PtMo2Ti3 (P4/mmm), external pressure of 2 GPa / EAM (force field) (remark: without LO-TO splitting) / highest Γ-point phonon frequency 253 cm^-1
WPt2Ni (Pmmm) / SOGGA (remark: without LO-TO splitting) / highest Γ-point phonon frequency 224 cm^-1
SnAu2STe2 (P3m1) / rev-vdW-DF2 (remark: without LO-TO splitting) / highest Γ-point phonon frequency 168 cm^-1
CdNa2SiSe4 (I-4) / r²SCAN+D3(BJ) (remark: without LO-TO splitting) / highest Γ-point phonon frequency 423 cm^-1